ZnFeTe2 [P-3m1] was studied in DFT-PBE (remark: doubtful: it includes the strain energy of another functional's geometry), where its E_f equals 0.0 eV atom⁻¹.
B5N2P3 [Imm2] was studied in DFT-PBE, where its E_f equals -0.3 eV atom⁻¹.
TaNbAl6 [C2/m] was studied in SevenNet-0 (machine-learned potential), where its E_f equals -0.4 eV atom⁻¹.
Within DFT (LDA), Ti2Sn2MoSe10 [C2] (remark: doubtful: it includes the strain energy of another functional's geometry) is found to have an E_f of -0.6 eV atom⁻¹.
Within DFT (LDA), FeCoNi [I4mm] (remark: doubtful: it includes the strain energy of another functional's geometry) is found to have an E_f of 0.1 eV atom⁻¹.
Within DFT-r2SCAN, InAlO3 [R32] (remark: doubtful: it includes the strain energy of another functional's geometry) is found to have an E_f of -2.5 eV atom⁻¹.
Within MACE-MPA-0 (machine-learned potential), HfZr2CN2 [Immm] is found to have an E_f of -1.6 eV atom⁻¹.
NaGeNO [Pca2_1] was studied in MACE-MPA-0+D3(BJ) (machine-learned potential), where its E_f equals -1.2 eV atom⁻¹.
Mg2CdZnO4 [P3m1] was studied in DFT-r2SCAN, where its E_f equals -2.1 eV atom⁻¹.
Fe5Ni3B4 [Pm] was studied in DFT (LDA) (remark: doubtful: it includes the strain energy of another functional's geometry), where its E_f equals -0.3 eV atom⁻¹.
Within PBEsol+D3, ilmenite potassium metaantimonate (remark: doubtful: it includes the strain energy of another functional's geometry) is found to have an E_f of -1.7 eV atom⁻¹.
Within MACE-MPA-0 (machine-learned potential), NaNbS2 [P6_3/mmc] is found to have an E_f of -1.2 eV atom⁻¹.